Simulation summary

## Fe$_{4}$YB$_{12}$ (Immm, No. 71)
r2SCAN results
theoretical density: 3.99 g/cm3
decomposition energy (negative if stable): 617 meV/atom
cohesive energy per atom: 5.42 eV per atom
Fermi-level density of states: 0.27 per eV per atom

## Ba2ScSbO6 (Fm-3m)
PBE results
theoretical density: 6.26 g/cm3
decomposition energy (negative if stable): -101 meV/atom
cohesive energy per atom: 5.58 eV per atom
experiment: Ba2ScSbO6 (tetragonal): density = 6.54 g/cm³